First-principles data

formula, space group, functional, result
CrHf15O32, Cm, DFT-r2SCAN, theoretical density 11.40 g/cm³; energy relative to the most stable decomposition products 143 meV atom⁻¹; cohesive energy of the solid 7.51 eV/atom
CeN4Nb2, Pnma, DFT-r2SCAN, theoretical density 7.48 g/cm³; energy relative to the most stable decomposition products 77 meV atom⁻¹; cohesive energy of the solid 6.50 eV/atom; DOS at E_F 0.49 per eV per atom